Calculated properties

According to HSE06 hybrid DFT, BaAlSiF [P4/nmm] has a B_0 of 53 GPa.

At the DD-r²SCANH level, CsPb2F5 [I4/mmm] (+1.6% uniaxial strain along [100], other dimensions held) shows a theoretical VBM–CBM gap of 6.46 eV.

According to DFT (PBEsol), Mg6IrAg2 [P-3m1] (on the lattice of Mg6IrRh2) has a phonon-limited in-plane resistivity ρ_ab at room temperature of 6.142 micro-ohm cm, a phonon resistivity ρ_ph parallel to c at room temperature of 7.825 micro-ohm cm, a λ of 0.227 and an electronic mean free path at room temperature of 18.62 nm.

At the DFT (PBEsol) level, RbTaF6 [Fm-3m] (remark: without LO-TO splitting) shows a highest-frequency Γ mode without LO–TO splitting of 681 cm^-1.